{"formula": "Rb3NpO4(OH)2·H2O", "sg": "P21/c", "case": "(011) surface, ending in RbO over half a plane of H and H", "xc": "r2SCAN", "calculated surface band gap [eV]": 1.60}